{"compound": "MgScCu₄", "space_group": "F4̄3m", "system": "neutral Mg vacancy defect, 48-atom host supercell, chemical potentials taken from the elemental phases", "method": "PBEsol", "ΔEf [eV]": 1.97}
{"compound": "Sr₅Ga₂Sn", "space_group": "Fmmm", "system": "neutral Sn vacancy defect, 32-atom host supercell, chemical potentials taken from the elemental phases", "method": "r2SCAN+SOC", "remark": "doubtful: it includes the strain energy of another functional's geometry", "ΔEf [eV]": 2.65}
{"compound": "Ba3WO5Cl2", "space_group": "P21/m", "system": "neutral W vacancy, 44-atom cell, from the pure elements", "method": "r2SCAN", "ΔEf [eV]": 14.07}
{"compound": "NaSrRu₂O₆", "space_group": "Pmc2₁", "system": "neutral Sr-on-Na antisite defect, 40-atom host supercell, chemical potentials taken from the elemental phases", "method": "r2SCAN", "remark": "doubtful", "ΔEf [eV]": -3.37}
{"compound": "Sc₆GeAs₂Te₃", "space_group": "P1̄", "system": "neutral Ge-on-Sc antisite defect (next to 2 As, 1 Ge and 3 Te), 36-atom host supercell, chemical potentials taken from the elemental phases", "method": "r2SCAN", "ΔEf [eV]": 3.06}
{"compound": "PtNi₅Al₆", "space_group": "Cmmm", "system": "neutral Ni vacancy defect (site 3 of 3), 36-atom host supercell, chemical potentials taken from the elemental phases", "method": "PBEsol", "ΔEf [eV]": 0.98}
{"compound": "Au8Cu4Bi", "space_group": "C2/m", "system": "neutral Au vacancy (site 2 of 4), 26-atom cell, from the pure elements", "method": "MACE-MPA-0 (machine-learned potential)", "ΔEf [eV]": 0.56}
{"compound": "Ca₃As₂P", "space_group": "P6̄2m", "system": "neutral Ca vacancy defect (site 2 of 2), 36-atom host supercell, chemical potentials taken from the elemental phases", "method": "r2SCAN", "ΔEf [eV]": 4.34}